Simulation summary

monoclinic NaHS (P2₁/m, No. 11) was studied in HSE06, where its E_form equals -0.8 eV per atom. Experiment gives NaHS (II, R-3m) a formation enthalpy of -236.4 kJ/mol.